Simulation summary

N3≡Ga• + SH near the polar-face SiO$_{2}$/GaN interface, 0.7 Å into the GaN from interface 1, the Ga face, (0001), of GaN against SiO2 by HSE06 (remark: one site in one model; its depth differs with its charge; this method missed its lab check) => 33S isotropic hyperfine interaction at the main spin-bearing atom, charge state +1 41.3 MHz
O vacancy plus added SH near the interface between amorphous SiO$_{2}$ and the amorphous InGaZnO$_{4}$ beneath it, 1.3 Å into the amorphous InGaZnO4 from interface 1 by HSE06 (remark: one site in one model; the passivant doesn't stay bonded at the defect; this method missed its lab check) => 33S isotropic hyperfine interaction at the main spin-bearing atom, charge state +4 30.8 MHz